## As2 Ni7 Ta1 [#139], neutral tantalum monovacancy (V_{Ta}), 50 atoms/cell
r²SCAN results
mean density of states in a window of roughly ±0.4 eV centred on EF: 0.478 states/eV per atom